Computed values

PBEsol+U+V predicts that MoV3O6 in R3 (element: V) has a mean U by linear response of 6.10 eV, a mean V to the ligands by linear response of 1.10 eV and a d share of the valence-band top by PBEsol+U+V of 58 %.